Computed values

Q: What does MACE-MPA-0 (machine-learned potential) give for tetragonal caesium superoxide?
A: The minimum optical phonon frequency ω_min at the Γ point (imaginary modes negative) is 92.68 cm^-1.